Simulation summary

Formula  Symmetry  Theory  Remark  Result
Ba6Ge2ON  Fm-3m  r2SCAN+rVV10  -  elastic constant (C11) 81.7 GPa; elastic constant (C12) 22.3 GPa; elastic constant (C44) 21.3 GPa
FeNiLaCaO6  Pc  r2SCAN+U  -  elastic constant (C11) 277 GPa; elastic constant (C12) 117 GPa; elastic constant (C13) 128 GPa; elastic constant (C22) 251 GPa; elastic constant (C23) 100 GPa; elastic constant (C33) 273 GPa
ZnPt2Hf  Pmmn  DFT (r2SCAN)  -  elastic constant (C11) 315 GPa; elastic constant (C12) 98.2 GPa; elastic constant (C13) 176 GPa; elastic constant (C22) 373 GPa; elastic constant (C23) 126 GPa; elastic constant (C33) 307 GPa
RuAlCa2O6  C2/m  DFT (r2SCAN)  -  elastic constant (C44) 71.6 GPa; elastic constant (C55) 105 GPa; elastic constant (C66) 59.0 GPa; elastic constant (C15) 0.4 GPa; elastic constant (C25) -7.3 GPa; elastic constant (C35) -23.2 GPa
RhNi3W  P21/m  DFT (r2SCAN)  -  elastic constant (C46) 14.3 GPa
Mn2Ca2O5  Pbam  r2SCAN+U  -  elastic constant (C44) 82.5 GPa; elastic constant (C55) 89.2 GPa; elastic constant (C66) 91.6 GPa
arsenopyrite-type RuAsS  -  DFT (r2SCAN)  -  elastic constant (C46) -24.3 GPa
SnMnZnS4  Imma  DFT (r2SCAN)  -  elastic constant (C44) 49.1 GPa; elastic constant (C55) 41.6 GPa; elastic constant (C66) 21.9 GPa
Au2AgLa  Fm-3m  DFT (r2SCAN)  -  elastic constant (C11) 95.7 GPa; elastic constant (C12) 76.4 GPa; elastic constant (C44) 0.1 GPa
AgB2F8  C2/m  r2SCAN+rVV10  elastically unstable  elastic constant (C46) -2.8 GPa
BiIn2Au2  Cmc21  DFT (r2SCAN)  elastically unstable  elastic constant (C44) -1.9 GPa; elastic constant (C55) 25.6 GPa; elastic constant (C66) 30.4 GPa
Zn3Au2Cu  Cmmm  DFT (r2SCAN)  -  elastic constant (C11) 180 GPa; elastic constant (C12) 94.6 GPa; elastic constant (C13) 133 GPa; elastic constant (C22) 176 GPa; elastic constant (C23) 125 GPa; elastic constant (C33) 143 GPa
Ga4CoTi5  P4/mmm  DFT (r2SCAN)  -  elastic constant (C11) 204 GPa; elastic constant (C12) 73.4 GPa; elastic constant (C13) 105 GPa; elastic constant (C33) 196 GPa; elastic constant (C44) 94.5 GPa; elastic constant (C66) 70.0 GPa
CrZnF5  C2/c  r2SCAN+U  elastically unstable  elastic constant (C11) 165 GPa; elastic constant (C12) 28.3 GPa; elastic constant (C13) 77.0 GPa; elastic constant (C22) 125 GPa; elastic constant (C23) 39.8 GPa; elastic constant (C33) 158 GPa
Ca3Ag2Zn4  C2/m  DFT (r2SCAN)  -  elastic constant (C46) 3.3 GPa
SrCaB5O9Cl·H2O  P1  DFT (r2SCAN)  -  elastic constant (C45) -2.5 GPa; elastic constant (C46) -5.2 GPa; elastic constant (C56) 7.7 GPa
C22H26Cd2N8O18  P-1  r2SCAN+rVV10  -  elastic constant (C11) 38.9 GPa; elastic constant (C12) 23.0 GPa; elastic constant (C13) 16.7 GPa; elastic constant (C22) 81.8 GPa; elastic constant (C23) 11.0 GPa; elastic constant (C33) 24.3 GPa
Al2Mg5Sr  Immm  DFT (r2SCAN)  -  elastic constant (C44) 10.6 GPa; elastic constant (C55) 34.7 GPa; elastic constant (C66) 36.0 GPa
GaSr2GeAs  P21/m  r2SCAN+rVV10  -  elastic constant (C46) -2.9 GPa
RhSrSi2  Cmcm  DFT (r2SCAN)  -  elastic constant (C11) 195 GPa; elastic constant (C12) 35.7 GPa; elastic constant (C13) 107 GPa; elastic constant (C22) 112 GPa; elastic constant (C23) 41.7 GPa; elastic constant (C33) 143 GPa
InAg2Sc8  C2/m  DFT (r2SCAN)  -  elastic constant (C46) 4.5 GPa
AlNbZr  I4/mmm  DFT (r2SCAN)  elastically unstable  elastic constant (C11) 148 GPa; elastic constant (C12) 155 GPa; elastic constant (C13) 76.5 GPa; elastic constant (C33) 247 GPa; elastic constant (C44) 64.3 GPa; elastic constant (C66) 101 GPa
MnMg4Se5  I-4  r2SCAN+rVV10  -  elastic constant (C16) 7.2 GPa
Al3Fe2  I4/mmm  DFT (r2SCAN)  -  elastic constant (C11) 216 GPa; elastic constant (C12) 77.8 GPa; elastic constant (C13) 78.0 GPa; elastic constant (C33) 212 GPa; elastic constant (C44) 134 GPa; elastic constant (C66) 124 GPa